{"formula": "4H hexagonal PrScO3", "case": "stress-free, space group P31c", "xc": "HSE06 on r2SCAN+rVV10 geometries", "remark": "not checked against measurements; the 4H hexagonal cell's phonons weren't tested; 4f levels left out", "calculated bandgap [eV]": 5.5}
{"formula": "a-InGaZnO₄ at a low density of 5.24 g/cm³", "case": "O atom (bonded to 1 In and 3 Zn at 1.96 to 2.14 Å), pristine, quenched model 4", "xc": "r2SCAN with semicore states", "remark": "such values missed their lab check; a learned potential made the glass", "C_Q(¹⁷O) [MHz]": 2.25}